Computed values

| Crystal | Space group | Case | Method | Remark | Result |
|---|---|---|---|---|---|
| Li2HCl(10-10) surface | R-3m, #166 | 4.8 Å thin film | GGA-PBEsol | - | distance between the film's outermost nuclei 4.498 Å; shortest distance between two atoms 1.775 Å |
| NaHFCl | R3m | (11-20) surface, 4.1 Å film | GGA-PBE | - | distance between the film's outermost nuclei 2.666 Å; shortest distance between two atoms 1.031 Å |
| RuC2(100) surface | Pmmn, #59 | 5.1 Å thin film | r²SCAN | doubtful: the cells may differ in a second way, such as a distortion that only some of them made, so their differences needn't come from the stated change | distance between the film's outermost nuclei 3.527 Å |
| ZrGaH3(001) surface | Cmcm, #63 | 5.5 Å thin film | GGA-PBEsol | - | distance between the film's outermost nuclei 4.669 Å; shortest distance between two atoms 1.977 Å |